Simulation summary

When Nb₂Pt intermetallic (I4/mcm) (at 12 GPa) is calculated with hybrid DFT (HSE06), the lowest optical phonon at the zone centre (negative if imaginary) is 96.78 cm⁻¹.